crystal	space group	case	method	remark	result
gaseous SnMe3(OSiMe3)	-	name: trimethyl(trimethylsiloxo)tin	binary-encounter-Bethe (BEB) theory on Hartree-Fock orbitals with an ωB97M-V threshold	not checked against measurements	total electron-impact ionization cross section at 10 eV 0.0949 Å²; total electron-impact ionization cross section at 12 eV 0.714 Å²; total electron-impact ionization cross section at 15 eV 2.54 Å²; total electron-impact ionization cross section at 20 eV 8.60 Å²; total electron-impact ionization cross section at 30 eV 17.1 Å²; total electron-impact ionization cross section at 50 eV 24.1 Å²
entrance-channel complex of Si(CH3)3(OCH3)(g) + B(OH)(OSiH3)2(g) → Si(CH3)3(OB(OSiH3)2)(g) + CH3OH(g)	-	singlet; second reactant: a molecular model of boron's hydroxyl; surface modeled: silica	ωB97M-V//ωB97X-D3(BJ)	not checked against measurements	enthalpy at 298 K relative to the separated reactants -34.4 kJ/mol
reduced-density amorphous InGaZnO4 (ρ = 4.75 g cm⁻³)	-	Zn atom (neighbours O at 1.91, 1.94 and 2.21 Å; H at 1.55 Å; nearest metal Zn at 2.77 Å; 1.55 Å from the defect) at an O vacancy holding one H (charge -1; as H on metal; the missing O was bonded to 2 In and 1 Zn; nearest metals In at 2.1 Å, In at 2.1 Å, Zn at 2.2 Å, Zn at 2.7 Å and Zn at 3.6 Å)	LAK on r2SCAN geometries	such values missed their lab check; a learned potential made the glass; metals trap two of the electrons, and in HSE06 such forms are almost never as stable as charge +1	quadrupole coupling C_Q of ⁶⁷Zn 36.9 MHz; field-gradient asymmetry η 0.77
surface reaction Co(CH2CCH2)(CO)2_ads → Co(CO)2_ads + CH2CCH2_ads over Co(0001)	-	-	harmonic transition-state theory on RPBE//rev-vdW-DF2	the program warned about an electronic state	log10 of the backward rate constant in s⁻¹ (300 °C, per site at unit coverages) 9.1
bare Mo(110) surface	-	reaction Mo(CO)6 → Mo(CO)5* + CO* at a full inhibitor layer of butylamine (bound by BuNH2 → C4H10N* + ½ H2; 5.9 per nm²), 1.54 nm² cell, gas at 10 Pa	transition-state theory on optB88-vdW//r2SCAN+rVV10	not checked against measurements; from a constrained structure, not a true saddle; the final products' energy is unknown; the inhibitors move aside, over an unknown barrier; the top may be a constrained point on the way into the layer; with estimated vibrations	log10 of the net rate per site in s⁻¹, ignoring competing reactions (150 °C) -41.5; log10 of the net rate per site in s⁻¹, ignoring competing reactions (250 °C) -34.2; log10 of the net rate per site in s⁻¹, ignoring competing reactions (350 °C) -29.2
amorphous phase of In-Ga-Zn-O with 1:1:4 cation stoichiometry	-	Zn atom (bonded to 5 O; 3.31 Å from the defect) at an O vacancy holding one H (charge +1; as H on metal; the missing O was bonded to 1 In, 1 Ga and 2 Zn; nearest metals Ga at 1.9 Å, Zn at 2.0 Å, In at 2.5 Å, Zn at 2.6 Å and Zn at 3.3 Å)	HSE06 on r2SCAN geometries	such values missed their lab check; a learned potential made the glass	quadrupole coupling C_Q of ⁶⁷Zn 26.6 MHz
SiH2(NHtBu)2 adsorbed on amorphous SiO2 with 4.1 Si-CH3 per nm²	-	coverage 0.69 per nm², intact	ωB97M-V//r2SCAN+rVV10	not checked against measurements; one small patch, and a learned potential made the glass	adsorption energy (negative if bound) -0.74 eV
hydroxylated monoclinic HfO2(001) slab carrying 7.6 bridging OH groups per square nanometer	-	band of the O-H stretch of hydrogen-bonded OH bonded to two Hf (the lower in wavenumber of 2 such; one mode per cell) at the reacting site after the step O-H* + SiMe3(NMe2) → O-SiMe3* + HNMe2, 1.1 nm² cell	GGA-PBEsol	the product may have lower forms	mean length of the stretching bonds 1.014 Å
RuO3(ads) → RuO2(ads) + O(ads) on Ru(0001) at a CO precoverage of 7.9 nm⁻²	-	1.02 nm² cell	RPBE//rev-vdW-DF2	this method puts whole depositions too far uphill	reaction energy (each species adsorbed separately) -0.53 eV
diamond cubic Si	-	F in an interstitial position, charge -1, Td symmetry, atom: the defect's F, with 10 Si as neighbours	r²SCAN	may depend on the cell's size and k-points	single-atom (Einstein) wavenumber (stiffest axis, with all other atoms held) 184 cm-1; single-atom (Einstein) wavenumber (middle axis, with all other atoms held) 182 cm-1; single-atom (Einstein) wavenumber (softest axis, with all other atoms held) 172 cm-1
process SiH2(NH2)(NHSiH3) + H2O → SiH2(OH)(NH2) + SiH3(NH2) in the aqueous phase	-	undissociated molecules at 1 mol/L in pure water, no explicit solvent	DLPNO-CCSD(T)/CBS//B3LYP-D4 plus ωB97M-V/SMD solvation	checked against only a few measurements	Gibbs energy of reaction at 25 °C -37.4 kJ/mol
cubic SrTiO3	Pm-3m	Zr on Sr's site	r²SCAN	-	Bader charge of the Zr atom (defect charge +2) 2.64 e
indium zinc oxide (amorphous, 5 In per 1 Zn)	-	In atom (bonded to 6 O; 3.24 Å from the defect) at an O vacancy (charge +2; the missing O was bonded to 3 In; nearest metals In at 2.0 Å, In at 2.3 Å, In at 2.7 Å, In at 3.2 Å and In at 3.3 Å)	HSE06 on r2SCAN geometries	such values missed their lab check, which had only other elements; a learned potential made the glass	quadrupole coupling C_Q of ¹¹⁵In 321 MHz
the gas-phase dissociative electron attachment e⁻ + InMe2(NHMe) → InMe(NHMe) + CH3⁻	-	-	r2SCAN-D4//ωB97X-D3(BJ)	not checked against measurements	thermochemical threshold energy at 0 K 2.56 eV
the reaction CH3C(CH2)CH3* → CH3C(CH2)CH2* + H* on N/Ti-terminated TiN(100)	-	-	harmonic transition-state theory on optB88-vdW//rev-vdW-DF2	the same calculation in rev-vdW-DF2 missed its lab check on barriers	log10 of the forward rate constant in s⁻¹ (200 °C) 0.2; log10 of the forward rate constant in s⁻¹ (300 °C) 2.2; log10 of the forward rate constant in s⁻¹ (400 °C) 3.7; log10 of the backward rate constant in s⁻¹ (300 °C, per site at unit coverages) 5.1; log10 of the reaction probability per collision from the gas (300 °C) -7.9
ZB InP	-	Ir on the In site, net spin 0 μB at charge +2 and 1 μB at charge +1	HISS	this method missed its lab check	transition level above valence band (+2/+1) 0.35 eV; transition level below conduction band (+2/+1) 1.38 eV